First-principles data

BaSi2 in P4332 | LAK | calculated band gap E$_{g}$ 0.37 eV; vs expt.: BaSi2 (Pnma): band gap 1.3 eV
ordered ZnS$_{0.625}$Te$_{0.375}$ in Cm, aluminum-on-zinc substitution (AlZn) (site 6 of 8), 12.5% Al | r²SCAN | unit-cell edge length b 4.127 Å | lattice constant c 6.843 Å | average bond length at the dopant site (4 nearest neighbors) 2.453 Å | relative variation of the volume per atom 1.593 %